Computed values

When the (100) tetragonal Co2CeGe2 surface in I4/mmm, #139 (8.0 Å thick) is calculated with PBEsol+SOC, the net moment is 0.04 μB/atom.
We ran DFT-LDA on the (100) tetragonal MoCs2OBr5 surface in I4mm, #107 (11.2 Å thick) and found that its net moment is 0.11 μB/atom.
We ran r2SCAN meta-GGA on the (100) tetragonal FeScGe surface in I4/mmm, #139 (7.8 Å thick) and found that its net moment is 0.56 μB/atom.
When the (110) surface of Sc2FePt in P4/mmm (6.7 Å film) is calculated with r2SCAN+rVV10, the net moment is 0.40 μB/atom.